{"formula": "B₆HfO₁₈Sr₇", "sg": "R3̄, no. 148", "case": "B monovacancy (V_B)", "xc": "HSE06", "(2+/+) thermodynamic transition level above the valence band edge [eV]": 0.52, "(2+/+) thermodynamic transition level below the conduction band edge [eV]": 5.61, "(+/0) thermodynamic transition level above the valence band edge [eV]": 1.56, "(+/0) thermodynamic transition level below the conduction band edge [eV]": 4.57, "(0/−) thermodynamic transition level above the valence band edge [eV]": 2.45, "(0/−) thermodynamic transition level below the conduction band edge [eV]": 3.67}
{"formula": "wurtzite BeO", "sg": "P6₃mc, no. 186", "case": "Li replacing Be (Li_Be)", "xc": "PBE0", "(+/0) thermodynamic transition level above the valence band edge [eV]": 0.47, "(0/−) thermodynamic transition level above the valence band edge [eV]": 1.26}
{"formula": "B₂CaO₆Sr₂", "sg": "R3̄m, no. 166", "case": "O monovacancy (V_O)", "xc": "r²SCAN with HSE06 band edges", "remark": "further charges may be stable; The perfect crystal gains by a distortion that a defect or a carrier set off in another calculation, so it is probably unstable at 0 K, and these numbers are for the undistorted form", "(2+/+) thermodynamic transition level above the valence band edge [eV]": 2.67, "(2+/+) thermodynamic transition level below the conduction band edge [eV]": 2.55, "(+/0) thermodynamic transition level above the valence band edge [eV]": 3.05, "(+/0) thermodynamic transition level below the conduction band edge [eV]": 2.17}
{"formula": "alpha-O₂Te", "case": "F replacing O (F_O)", "xc": "DD-RSH-CAM", "(+/−) thermodynamic transition level above the valence band edge [eV]": 3.23, "(+/−) thermodynamic transition level below the conduction band edge [eV]": 1.71}
{"formula": "4H-SiC", "sg": "P63mc", "case": "Si on C's site, site 2a at 0 0 0.19", "xc": "r²SCAN with HSE06 band edges", "(+/0) thermodynamic transition level above the valence band edge [eV]": 0.56, "(+/0) thermodynamic transition level below the conduction band edge [eV]": 2.58}
{"formula": "alpha-quartz O₂Si", "sg": "P3₂21, no. 154", "case": "Si monovacancy (V_Si)", "xc": "HSE06", "remark": "the host may rearrange around v_Si(-2)", "(0/2−) thermodynamic transition level above the valence band edge [eV]": 4.26, "(0/2−) thermodynamic transition level below the conduction band edge [eV]": 3.52}
{"formula": "stannite CuGaS₄Zn₂", "case": "Cu monovacancy (V_Cu)", "xc": "DD-RSH-CAM", "remark": "further charges may be stable", "(+/−) thermodynamic transition level above the valence band edge [eV]": 0.19, "(+/−) thermodynamic transition level below the conduction band edge [eV]": 3.17}
{"formula": "AlInN₂", "sg": "I4̄2d, no. 122", "case": "native N interstitial (Nᵢ)", "xc": "HSE06", "(2+/+) thermodynamic transition level above the valence band edge [eV]": 0.62, "(2+/+) thermodynamic transition level below the conduction band edge [eV]": 1.91, "(+/0) thermodynamic transition level above the valence band edge [eV]": 1.99, "(+/0) thermodynamic transition level below the conduction band edge [eV]": 0.54}
{"formula": "Ag₃F₆Na₃O₆W₂", "sg": "R3̄, no. 148", "case": "Nb replacing W (Nb_W)", "xc": "r²SCAN with HSE06 band edges", "remark": "further charges may be stable", "(0/−) thermodynamic transition level above the valence band edge [eV]": 1.33, "(0/−) thermodynamic transition level below the conduction band edge [eV]": 2.69}
{"formula": "SrZr(PO4)2", "sg": "P-1", "case": "Cl on O's site, site 2i at 0.31 0.9 0.58", "xc": "HSE06", "(+/−) thermodynamic transition level above the valence band edge [eV]": 4.41, "(+/−) thermodynamic transition level below the conduction band edge [eV]": 1.69}
{"formula": "monoclinic GaTe", "sg": "C2/m, no. 12", "case": "H interstitial (Hᵢ)", "xc": "r²SCAN+rVV10 with HSE06 band edges", "(+/−) thermodynamic transition level above the valence band edge [eV]": 0.83, "(+/−) thermodynamic transition level below the conduction band edge [eV]": 0.86}
{"formula": "baddeleyite-type O₂Ti", "sg": "P2₁/c, no. 14", "case": "H interstitial (Hᵢ)", "xc": "HSE06", "remark": "further charges may be stable", "(+/0) thermodynamic transition level above the valence band edge [eV]": 3.30, "(+/0) thermodynamic transition level below the conduction band edge [eV]": 0.54}
{"formula": "CuAu-I ordered InGaAs2", "sg": "P-4m2", "case": "As vacancy", "xc": "DD-RSH-CAM", "(+/0) thermodynamic transition level above the valence band edge [eV]": 0.80, "(+/0) thermodynamic transition level below the conduction band edge [eV]": 0.00}
{"formula": "beta-GeS₂", "sg": "P2₁/c, no. 14", "case": "H interstitial (Hᵢ)", "xc": "HSE06", "(+/−) thermodynamic transition level above the valence band edge [eV]": 2.27, "(+/−) thermodynamic transition level below the conduction band edge [eV]": 1.20}
{"formula": "O₁₂Sc₂Se₄Sr", "sg": "P1̄, no. 2", "case": "H interstitial (Hᵢ)", "xc": "r²SCAN with HSE06 band edges", "(+/−) thermodynamic transition level above the valence band edge [eV]": 3.24, "(+/−) thermodynamic transition level below the conduction band edge [eV]": 2.39}
{"formula": "In2O3", "sg": "Pbcn", "case": "Zr on In's site", "xc": "r²SCAN with HSE06 band edges", "remark": "Its formation energy is below zero at every Fermi level, so either the crystal takes up this defect in bulk, or a competing phase that would limit it isn't listed", "(+/0) thermodynamic transition level above the valence band edge [eV]": 2.46, "(+/0) thermodynamic transition level below the conduction band edge [eV]": 0.01}
{"formula": "InLaS₃", "sg": "Pnma, no. 62", "case": "Cr replacing In (Cr_In)", "xc": "r²SCAN with HSE06 band edges", "(2+/0) thermodynamic transition level above the valence band edge [eV]": 0.60, "(2+/0) thermodynamic transition level below the conduction band edge [eV]": 1.19}
{"formula": "CsDyS₄", "sg": "P4/nbm, no. 125", "case": "N replacing S (N_S)", "xc": "HSE06", "remark": "further charges may be stable; 4f levels left out", "(0/−) thermodynamic transition level above the valence band edge [eV]": 0.71, "(0/−) thermodynamic transition level below the conduction band edge [eV]": 1.28}
{"formula": "LiNbO3-type MgO₃Ti", "case": "Mg monovacancy (V_Mg)", "xc": "HSE06", "(3+/2+) thermodynamic transition level above the valence band edge [eV]": 0.91, "(3+/2+) thermodynamic transition level below the conduction band edge [eV]": 4.20, "(2+/+) thermodynamic transition level above the valence band edge [eV]": 1.26, "(2+/+) thermodynamic transition level below the conduction band edge [eV]": 3.85}
{"formula": "BaMg₂Sb₂", "sg": "P3̄m1, no. 164", "case": "Al replacing Mg (Al_Mg)", "xc": "r²SCAN+rVV10 with HSE06 band edges", "(+/0) thermodynamic transition level above the valence band edge [eV]": 1.34, "(+/0) thermodynamic transition level below the conduction band edge [eV]": 0.02}
{"formula": "thoreaulite (O₆SnTa₂)", "case": "Sn monovacancy (V_Sn)", "xc": "HSE06", "remark": "further charges may be stable", "(−/2−) thermodynamic transition level above the valence band edge [eV]": 0.38, "(−/2−) thermodynamic transition level below the conduction band edge [eV]": 2.65}
{"formula": "wurtzite ZnO", "sg": "P63mc", "case": "Cu on Zn's site next to S on O's site", "xc": "HSE06", "remark": "Cu_Zn–S_O can rearrange into a lower defect", "(2+/+) thermodynamic transition level above the valence band edge [eV]": 0.40, "(2+/+) thermodynamic transition level below the conduction band edge [eV]": 2.14, "(+/0) thermodynamic transition level above the valence band edge [eV]": 0.50, "(+/0) thermodynamic transition level below the conduction band edge [eV]": 2.03}
{"formula": "ferroelectric orthorhombic HfO₂", "case": "complex of Mg replacing Hf and Al replacing Hf (Mg_Hf–Al_Hf)", "xc": "PBE0", "remark": "the host may rearrange around Al_Hf–Mg_Hf(0); the host may rearrange around Al_Hf–Mg_Hf(-1)", "(0/−) thermodynamic transition level above the valence band edge [eV]": 1.47}
{"formula": "PSbSr₂Zn", "sg": "P2₁/m, no. 11", "case": "Li replacing Sr (Li_Sr), at (0.19, 0.25, 0.4) on a 2e lattice site", "xc": "r²SCAN+rVV10 with HSE06 band edges", "(0/−) thermodynamic transition level above the valence band edge [eV]": 0.01, "(0/−) thermodynamic transition level below the conduction band edge [eV]": 0.98}
{"formula": "CdZn4Se5", "sg": "I-4m2", "case": "Fe on Zn's site, site 4e at 0 0 0.39", "xc": "r²SCAN with HSE06 band edges", "(+/0) thermodynamic transition level above the valence band edge [eV]": 0.76, "(+/0) thermodynamic transition level below the conduction band edge [eV]": 1.36}
{"formula": "Cd₃Se₄Zn", "sg": "P4̄3m, no. 215", "case": "Dy replacing Cd (Dy_Cd)", "xc": "HSE06", "remark": "4f levels left out", "(+/0) thermodynamic transition level above the valence band edge [eV]": 1.68, "(+/0) thermodynamic transition level below the conduction band edge [eV]": 0.02}
{"formula": "KInBr4", "sg": "Pnna", "case": "interstitial H", "xc": "r²SCAN+rVV10 with HSE06 band edges", "(+/−) thermodynamic transition level above the valence band edge [eV]": 2.65, "(+/−) thermodynamic transition level below the conduction band edge [eV]": 1.45}
{"formula": "Ca₂Ge", "sg": "Pnma, no. 62", "case": "B replacing Ge (B_Ge)", "xc": "r²SCAN with HSE06 band edges", "(0/−) thermodynamic transition level above the valence band edge [eV]": 0.34, "(0/−) thermodynamic transition level below the conduction band edge [eV]": 0.40}
{"formula": "α-Al2O3", "sg": "R-3c", "case": "Zn on Al's site next to Zr on Al's site", "xc": "r2SCAN", "(2+/+) thermodynamic transition level above the valence band edge [eV]": -0.17, "(+/0) thermodynamic transition level above the valence band edge [eV]": 0.18, "(0/−) thermodynamic transition level above the valence band edge [eV]": 5.88}
{"formula": "β-O₃W", "sg": "Pbcn, no. 60", "case": "native O interstitial (Oᵢ)", "xc": "HSE06", "remark": "further charges may be stable", "(2+/0) thermodynamic transition level above the valence band edge [eV]": 1.75, "(2+/0) thermodynamic transition level below the conduction band edge [eV]": 1.13, "(0/2−) thermodynamic transition level above the valence band edge [eV]": 2.49, "(0/2−) thermodynamic transition level below the conduction band edge [eV]": 0.39}
{"formula": "HfO₄Zr", "sg": "Pc, no. 7", "case": "complex of Sc replacing Hf and Sc replacing Hf (Sc_Hf–Sc_Hf), ordered mixed crystal", "xc": "r2SCAN", "(0/2−) thermodynamic transition level above the valence band edge [eV]": 0.48}
{"formula": "Y2SiO5", "sg": "P21/c", "case": "P on Si's site", "xc": "r²SCAN with HSE06 band edges", "remark": "further charges may be stable", "(+/−) thermodynamic transition level above the valence band edge [eV]": 5.06, "(+/−) thermodynamic transition level below the conduction band edge [eV]": 1.46}